SCAN+rVV10 predicts that the ZrAg<sub>4</sub> (001) surface (#71) (14.5-Å-thick slab) has a work function of 3.57 eV. HSE06 predicts that Pd<sub>4</sub>Cu<sub>5</sub> (#71) has a density of states within about 0.2 eV of the Fermi level of 0.241 states/eV per atom.